At the r²SCAN+rVV10 level, Pb7HTe7 (P1) shows a formation energy of -0.35 eV per atom.
At the r²SCAN+rVV10 level, B4As3S4 (P312) shows a formation energy of -0.33 eV per atom.